Formula & Case & Theory & Remark & Surface excess energy per unit area relative to the parent crystal and gaseous H₂O at 0 K, averaged over both sides [J/m^2] & Energy measured from the monoclinic (P21/c) bulk and a reservoir of free H₂O at 0 K [meV per cation] \\
\hline
free-standing (001) slab of tetragonal (P42/nmc) HfO₂ with 6 cation layers & Miller indices referred to a 3.6 × 3.6 × 5.2 Å cell, 2 H₂O adsorbed per 25 Å² surface cell on each side & LDA on r2SCAN+rVV10 geometries & not checked against measurements; the film left that phase as it relaxed, and what it became depends on the search & -0.867 & -114.7 \\